DFT results

r²SCAN molecular dynamics run on initially bare Al(111), then modified (added Cl: 7.3 per nm²), recoil ejection of Cl from the surface, kick along the outward normal to the Cl atom, which has 1 Cl-Al bond to the surface and is outermost, 0.83 nm² cell at 0 K (remark: not checked against measurements) finished: est. post-escape outward K.E. of Cl (recoil energy 6.661 eV) = 0.52 eV, est. post-escape outward K.E. of Cl (recoil energy 7.364 eV) = 1.50 eV